Computed values

Within optB88-vdW//rev-vdW-DF2, NH2 on Ru(0001) in the presence of preadsorbed EtCp (1.9 ligands/nm²) (1.59 nm² cell) (remark: the same calculation in rev-vdW-DF2 missed its lab check on clean surfaces) is found to have a formation energy relative to NH3(g) and H2(g) of -0.53 eV.

Within r2SCAN+rVV10//rev-vdW-DF2, W(CH2)(CH3) adsorbed on W(110) (remark: the same calculation in rev-vdW-DF2 missed its lab check) is found to have an E_form (ref. W(s), CH4(g), H2(g)) of 1.30 eV.